Within DFT (r2SCAN), LaScGeN<sub>2</sub>O<sub>2</sub> (space group P3m1) is found to have a density of 4.749 g cm⁻³, an average nearest-neighbor distance ⟨d<sub>NN</sub>⟩ of 1.963 angstrom, a unit-cell edge length a of 3.765 angstrom, a lattice constant c of 9.016 angstrom and an average distance from the Sc site to its 7 nearest neighbors of 2.325 angstrom.